First-principles data

Sr<sub>3</sub>LaZnRuO<sub>8</sub> (space group Amm2, no. 38) by DFT (r2SCAN) → heat of formation -2.6 eV atom⁻¹
MnCuGa (space group Imma, no. 74) by DFT (r2SCAN) → density 7.53 g/cc, energy relative to competing phases 28 meV per atom, cohesive energy 3.48 eV atom⁻¹, density of states at the Fermi level 0.28 per eV per atom